Computed values

Task: estimate the DD-r2SCAN result for a Sn substitutional on Hf next to interstitial H in baddeleyite-type HfO₂ (total magnetic moment 0 μB for q = -1 and 1 μB for q = -2, metastable configuration at q = -2) (remark: one charge is never the lowest (negative U); the pair isn't bound at some charges; such values missed their lab check).
Answer: vertical photoionisation energy for electron release from charge state -2 2.26 eV